Computed values

At the GGA-PBE level, MgFeS$_2$O$_8$ (Amm2, orthorhombic) (2 + 2 superlattice) shows a calculated band gap of 0.22 eV.